Computed values

Crystal, Symmetry, Method, Remark, "E_mix (ref. NaLaHf₂O₆ and NaLaZr₂O₆, both I-42m) [meV/atom]"
NaLaHfZrO6, I-4, MACE-MPA-0+D3(BJ) (machine-learned potential), doubtful: the cell and its end members may not have kept one structure, 0.372